1. B3 Co1 Ti1(110) surface in Cmcm, orthorhombic, Ti termination above Co: r2SCAN meta-GGA surface energy 3.8 J/m²